Task: estimate the r²SCAN+U result for ScTiOsO6 in P1.
Answer: net moment 0.00 μB/atom

Q: What does r2SCAN give for aluminum orthophosphate (AlPO4) in P42/mmc?
A: The net moment is 0.00 μB/atom.

Q: What does HSE06 give for LaMnPO in P4/nmm?
A: The net moment is 0.00 μB/atom.

Q: What does r²SCAN+D4 give for bismuth antimonide (BiSb) in C2/m?
A: The net moment is 0.00 μB/atom.

Task: estimate the r2SCAN result for Ba2MgIrO6 in R-3m.
Answer: net moment 0.00 μB/atom

Task: estimate the r²SCAN+U result for Mg5V3O8 in Amm2.
Answer: net moment 0.00 μB/atom

Q: What does PBEsol give for Zr4V5Mo3 in P-6m2?
A: The net moment is 0.00 μB/atom.

Q: What does r²SCAN+rVV10 give for Ga2RuOS2 in I4/mmm?
A: The net moment is 0.00 μB/atom.

Q: What does r2SCAN give for SrMgGe in Pnma?
A: The net moment is 0.00 μB/atom.

Task: estimate the r²SCAN+rVV10 result for alpha-magnesium silver antimonide.
Answer: net moment 0.00 μB/atom

Q: What does r²SCAN+rVV10 give for HgInSb2 in R-3m?
A: The net moment is 0.00 μB/atom.

Q: What does r²SCAN+rVV10 give for Pb2F3 in P21/m?
A: The net moment is 0.00 μB/atom.

Task: estimate the r2SCAN result for Ba5CuC2O2 in C2/m (remark: the magnetic order is undecided).
Answer: net moment 0.00 μB/atom

Task: estimate the r2SCAN result for Be4SiO3N2 in Cmc21.
Answer: net moment 0.00 μB/atom

Task: estimate the r²SCAN+rVV10 result for Pb3S in P3.
Answer: net moment 0.00 μB/atom

Task: estimate the r2SCAN result for vanadium arsenide (VAs) in Cmcm.
Answer: net moment 0.00 μB/atom

Task: estimate the HSE06 result for Sc4V2O9 in P-3c1 (remark: the magnetic order is undecided).
Answer: net moment 0.00 μB/atom

Q: What does r²SCAN+rVV10 give for MoAu3P2 in P4/mmm?
A: The net moment is 0.00 μB/atom.

Task: estimate the r2SCAN result for CaMnZnP2 in P21/m.
Answer: net moment 0.00 μB/atom

Q: What does r²SCAN+rVV10 give for Bi2PdHfO6 in P1?
A: The net moment is 0.00 μB/atom.

Task: estimate the r2SCAN result for Cr4AlB4 in Immm.
Answer: net moment 0.00 μB/atom

Q: What does r²SCAN+rVV10 give for Ag4CoS3 in P-1?
A: The net moment is 0.00 μB/atom.

Task: estimate the r²SCAN+rVV10 result for ZnGa2Te4 in Pc.
Answer: net moment 0.00 μB/atom

Q: What does r2SCAN give for CaBi2TeSe3 in P2/m?
A: The net moment is 0.00 μB/atom.